Calculated properties

MnScCl6 (C2) | r²SCAN+U+rVV10 | energy above hull: 19 meV/atom | density: 2.66 g/cm³
WO(P2O7) (Pnma, orthorhombic) | r²SCAN+rVV10 | energy above hull: 14 meV/atom | cohesive energy: 5.76 eV/atom | density: 4.43 g/cm³ | formation energy with spin-orbit coupling: -2.274 eV/atom